Simulation summary

In the lab, Al4SiO8 (mullite, Pbam) shows a band gap of 7.7 eV (single crystal, electron energy loss).
Q: What does HSE06 give for Al4SiO8 (space group C2/m)?
A: The theoretical smallest direct gap is 6.697 eV.

Task: estimate the PBEsol result for beta-MoSi2 (remark: doubtful: the gap is so narrow that the bands may be crossed or inverted).
Answer: theoretical band gap 0.04 eV

Q: What does SevenNet-l3i5 (machine-learned potential) give for CaPbCu4O6 (space group P21/m)?
A: The Hill-averaged shear modulus GH is 21.06 GPa, the Young's modulus E in the Hill approximation is 56.34 GPa, the polycrystalline Poisson's ratio ν (Hill average) is 0.337, the isotropic aggregate VP is 3.742 km s⁻¹, the polycrystalline shear wave velocity is 1.854 km s⁻¹ and the elastic-constant Debye temperature TD is 260.2 K.

Q: What does MACE-MPA-0 (machine-learned potential) give for C4SO7 (space group R3)?
A: The volume per atom is 12.4 Å³/atom.

Q: What does PBEsol give for BeZnPb2As4 (space group I-42m)?
A: The average DOS within approximately ±0.2 eV of the Fermi level is 0.085 states/eV per atom.

Task: estimate the PBEsol result for ordered W0.75Mo0.25O3 (space group Pmm2) (-0.5% (010) biaxial strain).
Answer: theoretical smallest direct gap 0.330 eV

Q: What does SevenNet-l3i5 (machine-learned potential) give for In6O3N2 (space group C2/m)?
A: The volume per atom is 15.4 Å³/atom.

Task: estimate the r²SCAN result for AgCu4CoSn2 (space group Pmm2) (+2% (010) biaxial strain).
Answer: total magnetic moment per atom 0.19 μ_B/atom

Task: estimate the r²SCAN result for Ni3In (space group Pm-3m) (+5.4% shear strain between [110] and [001]).
Answer: total magnetic moment per atom 0.23 μ_B/atom

Task: estimate the LDA result for Co3AgCu2 (space group P3m1).
Answer: average DOS within approximately ±0.2 eV of the Fermi level 0.781 states/eV per atom, spin polarization near the Fermi level -59.01 % and maximum spin magnetic moment on a single atom 1.702 μ_B

Task: estimate the HSE06 result for CrNb4 (space group C2/m).
Answer: ΔEf 0.28 eV/atom

Q: What does r²SCAN give for Cu2GaScS4 (space group I-4)?
A: The volumetric mass density is 3.889 g cm⁻³, the average nearest-neighbor distance ⟨dNN⟩ is 2.317 angstrom, the unit cell dimension a is 5.360 angstrom, the c-axis length is 11.00 angstrom and the average Sc-site bond length (4 nearest neighbors) is 2.458 angstrom.